DFT results

crystal & symmetry & case & functional & remark & result \\
\hline
ScPdGe & P-62m & (10-10) surface, ending in half a plane of Pd over Ge and, on the other side, ending in half a plane of Pd over ScPdGe & DFT-r2SCAN & - & average surface formation energy 1.64 J/m²; mean surface stress (fxx + fyy)/2 (tension positive) 1.5 N/m \\
alpha-quartz silica & P3₂21 & Na–C complex (Naᵢ–C(O)) & DFT-HSE06 & C_O–Na_i(+1) is lower with its parts further apart & pairing energy for (C(O)-Naᵢ)⁺ from C(O)⁰ + Naᵢ⁺ (positive if bound) -0.06 eV \\
As₄Ba₃Cu₂ & C2/m & (100) slab, a half layer of Ba termination above As & r2SCAN+rVV10 & - & surface energy per unit area 0.8 J/m² \\
Ba2ZnN2 & I4/mmm & Zn on Ba's site & r2SCAN with HSE06 band edges & - & (2+/0) level relative to the valence band maximum 0.15 eV; (2+/0) level's depth below the conduction band minimum 1.13 eV \\
Al₃N₄Y & Cm & Mg dopant on an Y site (Mg(Y)) & DD-RSH-CAM & - & (+/0) level relative to the valence band maximum 1.06 eV; donor ionization energy (+/0) 3.23 eV; acceptor ionization energy (0/-) 1.49 eV; (0/-) level's depth below the conduction band minimum 2.80 eV \\
AgAlF₆Zn & P-31c & Zn antisite on the Ag site (Zn(Ag)) & DFT-HSE06 & - & (+/0) level relative to the valence band maximum 3.79 eV; donor ionization energy (+/0) 0.85 eV; acceptor ionization energy (0/-) 4.50 eV; (0/-) level's depth below the conduction band minimum 0.15 eV \\
GeP₂ (germanium diphosphide) & Pbam & (010) slab, P termination above P and P, from the bulk band edges & r2SCAN+rVV10 & - & valence band maximum below the vacuum level 5.5 eV \\
Se₂TeY₂ & Immm & Te interstitial (Teᵢ) & r2SCAN+rVV10 with HSE06 band edges & further charges may be stable & number of unpaired electrons per defect of charge +4 0.00; number of unpaired electrons per defect of charge +1 1; number of unpaired electrons per defect of charge 0 0.00; number of unpaired electrons per defect of charge -1 1; number of unpaired electrons per defect of charge -2 0.00 \\
RuAsTe & P21/c & Se on Te's site, in the growth that favours it most & r2SCAN with HSE06 band edges & - & midgap formation energy 0.22 eV \\
Ge₈SeTe₇ & R3m & neutral Se vacancy (V(Se)), Se-rich conditions & r2SCAN+rVV10 & - & net moment change 0.0 Bohr magnetons \\
Nb2O5 & P1 & interstitial Li, in the growth that favours it most & r2SCAN with HSE06 band edges & - & midgap formation energy -1.20 eV \\
C7H6N4Zn & C2/c & H vacancy, site 8f at 0.01 0.24 0.88 & r2SCAN+rVV10 with HSE06 band edges & - & spectral width of the emission at T = 300 K (e⁻ capture, initial q = +1) 0.49 eV \\
Li₄O₅U & I4/m & U vacancy (V(U)) & r2SCAN with HSE06 band edges & - & (4-/5-) level relative to the valence band maximum 3.28 eV; (4-/5-) level's depth below the conduction band minimum 0.75 eV; (5-/6-) level relative to the valence band maximum 3.72 eV; (5-/6-) level's depth below the conduction band minimum 0.31 eV \\
pyrochlore Lu₂O₇V₂ & Fd-3m & (110) slab, LuVO₃ termination above 2 O and, on the other side, 2 O termination above LuV & DFT-r2SCAN & - & average surface formation energy 1.20 J/m²; mean surface stress (fxx + fyy)/2 (tension positive) 1.8 N/m \\
C & Fd-3m & (111) surface, ending in C over C & DFT-r2SCAN & - & computed electronic band gap of the surface 0.00 eV \\
La3AlO6 & Cmc21 & Mg on La's site, site 8b at 0.19 0.39 0.04, in the growth that favours it most & r2SCAN with HSE06 band edges & further charges may be stable & midgap formation energy 0.69 eV \\
SnP2Se6 & R3 & - & r2SCAN+rVV10 & - & 1L electron affinity 4.82 eV; single-layer thickness (outermost atoms, center to center) 3.46 Å; relaxation strain of the exfoliated layer 0.2 %; interlayer spacing in the crystal 6.69 Å; shortest interlayer contact 3.86 Å \\
scheelite lanthanum niobate & - & neutral La vacancy (V(La)), La-rich conditions & DFT-r2SCAN & - & formation energy 14.9 eV \\
BLaNNi & P4/nmm & (110) slab, LaBN termination above Ni & DFT-r2SCAN & - & E_vac − EF 1.7 eV \\
Be₂N₃P & Cmc2₁ & Sc dopant on a Be site (Sc(Be)), at the chemical potential limit most favorable to the defect & r2SCAN with HSE06 band edges & further charges may be stable & midgap formation energy 3.18 eV \\
ScNiSn & P-62m & dilute Si solute & DFT-r2SCAN & it replaces Sn; with a chemical potential of -0.47 eV for the replaced atom & heat of solution ΔH_sol from the pure element -0.67 eV \\
FGaO₆P₂ & C2/c & (10-1) slab, PO termination above GaO₄F & DFT-r2SCAN & - & surface energy per unit area 1.0 J/m² \\
LaRh0.233Pt0.767 & Cmcm & random alloy & DFT-r2SCAN & - & formation energy per atom -1.2 eV per atom \\
BaCu₂Ga & R-3m & (10-11) slab, a half layer of Ga termination above Cu & DFT-r2SCAN & - & E_vac − EF 3.3 eV \\